At the r²SCAN level, RhV2S4 (rhodium vanadium sulfide) (C2/m) shows a largest atomic moment of 1.56 μB, a magnetisation of 0.00 T, a size of the spin polarisation at Fermi level of 0.00 % and a lead of parallel spins over the best other order of -112 meV per magnetic atom. According to HSE, SbAs3Te6 (Cm) has a theoretical band gap of 0.71 eV. At the r²SCAN level, Gd4Te7 (gadolinium telluride) (Pban) shows a formation energy of -1.48 eV/atom. At the r²SCAN level, ordered Cd0.75Zn0.25O (Pmn2_1) shows a lattice thermal conductivity along a at 300 K by the Boltzmann equation in r2SCAN of 6.54 W/(m K), a lattice thermal conductivity along b at 300 K by the Boltzmann equation in r2SCAN of 5.63 W/(m K), a lattice thermal conductivity along c at 300 K by the Boltzmann equation in r2SCAN of 8.20 W/(m K), a free path beyond which half of the heat is carried at 300 K by the Boltzmann equation in r2SCAN of 27.2 nm, a mean lattice thermal conductivity with one isotope of each element at 300 K by the Boltzmann equation in r2SCAN of 6.98 W/(m K) and a share of the heat-carrying phonons' scattering that is by four-phonon collisions at 300 K by the Boltzmann equation in r2SCAN of 15.0 %.